Q: What does PET-OMat-S (machine-learned potential) give for InAl3Cu2Ag in Amm2 (remark: doubtful: the cell and its end members may not have kept one structure)?
A: The mixing energy relative to AgCu2Al4 and AgCu2In4 in the I4mm structure is 48.62 meV/atom.

Q: What does r2SCAN meta-GGA give for In2Al2Cu2Ag in Amm2 (remark: doubtful: the cell and its end members may not have kept one structure)?
A: The mixing energy relative to AgCu2Al4 and AgCu2In4 in the I4mm structure is 78.85 meV/atom.